Calculated properties

formula; theory; remark; result
MoOCp adsorbed on Mo(111); rev-vdW-DF2; this method missed its lab check; formation energy taking Mo(s), CH₄(g), H₂O(g) and H₂(g) as the reference states 2.26 eV
CH₂C(O)O(ads) on Rh(211); RPBE//rev-vdW-DF2; the same calculation in rev-vdW-DF2 missed its lab check; ΔEf (vs. CH₄(g), H₂O(g), H₂(g)) 3.28 eV